Simulation summary

wet chemical oxidation of the Si-Si bond in silicon (cluster model SiH(SiH₃)F-SiH₃) by aqueous ClO⁻, stepwise oxidative pathway, 1 M etchant, 3 added explicit waters
functional: ωB97M-V/SMD//B3LYP-D4
remark: this method missed its lab check; the change with temperature is unreliable; only the oxidant's O transfer was searched, and its Cl transfer may be much faster
overall free-energy barrier ΔG‡ (80 °C, largest climb from the reactants or any earlier minimum): 45.4 kJ mol⁻¹
common logarithm of the transition-state theory (TST) rate per bond per second in 1 molar etchant at 80 °C: 6.2

RhH(CO)₄ adsorbed on O-precovered Rh(111) with 7.9 O atoms per nm², surface cell area 1.01 nm²
functional: RPBE//rev-vdW-DF2
remark: the same calculation in rev-vdW-DF2 missed its lab check on clean surfaces; a ligand is bound by another atom than usual; the layer rearranges into a higher form than its reference, and a lower one may exist; an adsorbed state may be short-lived; it may split as it lands; the search may have missed a lower arrangement of the layer
adsorption energy, with more negative values meaning stronger binding: 0.39 eV

amorphous In-Ga-Zn oxide (In:Ga:Zn = 1:2:1), H atom (no metal; nearest O at 2.44 and 2.65 Å; H at 0.748 Å) at an O vacancy with two H 2.4 and 2.7 Å away (charge +1; as H2; the missing O was bonded to 1 In, 1 Ga and 1 Zn; the metals nearest to the vacant site are Ga at 2.0 Å, Zn at 2.0 Å, In at 2.9 Å, Ga at 3.1 Å and Ga at 3.2 Å)
functional: LAK on r2SCAN geometries
remark: a learned potential made the glass; this form is never the stable one in HSE06
site-projected s spin magnetisation (PAW sphere): 0.011 electrons

a-InGaZnO (In:Ga:Zn = 1:3:2), Zn atom (neighbours O at 1.93, 2.04, 2.04 and 2.13 Å; nearest metal In at 2.97 Å; 3.3 Å from the defect) at an O vacancy holding one H (charge 0; as H on metal; the missing O was bonded to 1 In and 2 Ga; nearest metals Ga at 1.8 Å, Ga at 2.0 Å, In at 2.4 Å, Zn at 3.3 Å and In at 3.6 Å)
functional: HSE06 on r2SCAN geometries
remark: not checked against measurements; a learned potential made the glass; the isotropic part lacks core polarization; this form is never the stable one in HSE06
⁶⁷Zn Fermi contact coupling constant: 27.5 MHz
smallest-magnitude principal value of the ⁶⁷Zn hyperfine tensor: 26.0 MHz
intermediate-magnitude principal component of the zinc-67 hyperfine interaction: 26.5 MHz
⁶⁷Zn hyperfine coupling Azz (largest-magnitude principal value): 30.1 MHz

C_O+F near the a-SiO₂/a-InGaZnO₄ interface (model 2), 1.9 Å into the a-InGaZnO₄ from interface 1
functional: TASK
remark: one site in one model; shallow levels aren't counted; includes a wider rearrangement of the stack; its depth differs with its charge
energetically favored charge state with the Fermi level at the top of the valence band of amorphous InGaZnO₄: 5 e
most stable charge state when EF lies at the CBM of a-InGaZnO₄: 1 e

HfO2 in Pca21, C on O's site next to Ti on Hf's site, charge -1, spin 1/2, on the O site with 3 Hf at a mean 2.10 Å, about C1 symmetry, nucleus: C with 1 Ti at 1.89 Å and 2 Hf at 2.24 to 2.25 Å, part of the defect and with the most spin
functional: DD-PBE0 on HSE06 geometries
remark: this charge is never the stable one; the electron may be partly the host's own
isotropic ¹³C hyperfine coupling constant: 35.0 MHz
dipolar ¹³C hyperfine coupling constant T (A∥ = a_iso + 2T): 52.1 MHz
atomic spin population (Voronoi partitioning): 0.667 electrons

amorphous In-Ga oxide (In:Ga = 3:1), In atom (neighbours O at 2.03, 2.10, 2.10, 2.20 and 2.34 Å; nearest metal Ga at 3.19 Å; 2.36 Å from the defect) at an O vacancy (charge +2; the missing O was bonded to 2 In and 2 Ga; nearest metals Ga at 2.2 Å, Ga at 2.3 Å, In at 2.3 Å, In at 2.4 Å and Ga at 3.6 Å)
functional: r2SCAN
remark: not checked against measurements; a learned potential made the glass; without the cell's charged background, about 0.2 eV higher per unit of positive charge; with the core hole its sign may differ
initial-state ΔBE(In 1s) vs. the In mean in the defect-free film: 0.48 eV
initial-state indium 1s core-electron binding energy minus that of the same atom without the defect: 0.52 eV

2H-MoTe₂, gadolinium on the molybdenum site
functional: r2SCAN+rVV10 with HSE06 band edges
remark: a charge may not be stable; this method missed its lab check
lowest stable charge state q: -3 e